Calculated properties

| Compound | Case | Theory | Remark | log10 of the relative uptake rate on W(110) versus SiO2 at 150 °C |
|---|---|---|---|---|
| bare tungsten(110) versus amorphous SiO2, OH coverage 4.1 nm⁻² | initial uptake of dichlorobis(cyclopentadienyl)hafnium after the inhibitor (dimethylamino)trimethylsilane (100 Pa; a layer with a one-molecule gap in each cell wherever it stays), gas-phase precursor at a pressure of 10 Pa | transition-state theory on rev-vdW-DF2//r²SCAN+rVV10 (no better than guessing on published processes) | this method missed its lab check on sticking probabilities; first steps on ideal surfaces, not a film's selectivity; one patch of a glass that a learned potential made; the reference surface relaxed to a lower form; the slab has a lower form; this approach missed its lab check on selectivity; uptake on SiO2 may be too high; uptake on W(110) may be too high | 15.4 |